Calculated properties

compound; space group; theory; remark; result
orthorhombic PtMo5; Cmmm, No. 65; r²SCAN; -; "electronic density of states near the Fermi level (within about 0.2 eV) 0.968 states/eV per atom; shear modulus (VRH average) 79.40 GPa; E_VRH 217.1 GPa; Poisson's ratio (Voigt–Reuss–Hill average) 0.367; vL (polycrystal) 5.620 km/s; transverse acoustic velocity vT in polycrystalline form 2.574 km/s"
tetragonal Y3Si2; P4/mbm, No. 127; r²SCAN; -; calculated band gap Eg 0.00 eV
tetragonal CaAgCsTe2; I-4m2, No. 119; PBEsol; without LO-TO splitting; highest-frequency Γ mode without LO–TO splitting 219 cm-1
orthorhombic MgCa2Te2S; Immm, No. 71; SevenNet-0 (machine-learned potential); -; ΔEf -1.50 eV/atom
MoPdNi4; F-43m; r²SCAN; -; ΔEf -0.02 eV/atom
orthorhombic RhIrW2; Cmmm, No. 65; r²SCAN; -; ΔEf -0.23 eV/atom
tetragonal Cu2ScYO2Te2; P4mm, No. 99; M11; -; calculated minimum direct band gap 6.821 eV
tetragonal AgVTi2; P42/mmc, No. 131; r²SCAN+SOC; -; cell volume per atom 15.8 A^3/atom